Computed values

At the an independent-particle absorption spectrum (r2SCAN+rVV10, shifted to G0W0's gap) level, NaNbTe2 (space group P63/mmc, #194) (remark: on G0W0's gap) shows a double refraction for 1064 nm light of 1.993 and a refractive index at a wavelength of 1064 nm of 4.62.